Y8C3N in R-3m by rev-vdW-DF2 => volume 22.0 Å³ per atom